First-principles data

Compound & System & Functional & Remark & EA [eV] \\
\hline
ThCr2Si2-type BaCu$_2$S$_2$ & (001) surface, half a plane of Ba termination above S, from the bulk band edges & HSE06 hybrid DFT & The ionisation energy lies outside the usual range, so it may be wrong & 0.03 \\